DFT results

cubic MgTiPt<sub>2</sub> intermetallic [Fm-3m, no. 225] by r2SCAN meta-GGA => compression modulus 171 GPa
orthorhombic Y<sub>2</sub>HfO<sub>5</sub> (yttrium hafnium oxide) [Pnma, no. 62] by r2SCAN meta-GGA => compression modulus 191 GPa
HfZr2C3 [Immm] by r2SCAN meta-GGA => compression modulus 236 GPa
orthorhombic Ni<sub>5</sub>Ge (nickel germanide) [Cmme, no. 67] by r2SCAN meta-GGA => compression modulus 211 GPa
BeZnSi2P4 [I-4] by r2SCAN meta-GGA => compression modulus 97 GPa
orthorhombic tellurium tetrafluoride (TeF<sub>4</sub>) [P2<sub>1</sub>2<sub>1</sub>2<sub>1</sub>, no. 19] by r2SCAN+D4 => compression modulus 14 GPa
orthorhombic SrCaZn intermetallic [Pnma, no. 62] by r2SCAN meta-GGA => compression modulus 23 GPa
Ga4GeBi2Te [I-42m] by r2SCAN+rVV10 => compression modulus 49 GPa
orthorhombic Au<sub>2</sub>BaSe<sub>4</sub>Si [C222<sub>1</sub>, no. 20] by r2SCAN+rVV10 => compression modulus 36 GPa
cubic NbTcBe<sub>4</sub> intermetallic [F-43m, no. 216] by r2SCAN meta-GGA => compression modulus 197 GPa
Ag2BeSnTe4 [I-42m] by r2SCAN+rVV10 => compression modulus 48 GPa
orthorhombic aluminum vanadate (AlVO<sub>4</sub>) [Cmcm, no. 63] by r2SCAN meta-GGA => compression modulus 122 GPa
trigonal AgScSe<sub>2</sub> (silver scandium selenide) [P3m1, no. 156] by r2SCAN meta-GGA => compression modulus 63 GPa
orthorhombic Ba<sub>2</sub>ZnAs<sub>2</sub> (barium zinc arsenide) [Ibam, no. 72] by r2SCAN meta-GGA => compression modulus 41 GPa
orthorhombic TaVO<sub>5</sub> (tantalum vanadium oxide) [P2<sub>1</sub>2<sub>1</sub>2<sub>1</sub>, no. 19] by r2SCAN+rVV10 => compression modulus 41 GPa
Sc3Pd5 [Cmmm] by r2SCAN meta-GGA => compression modulus 132 GPa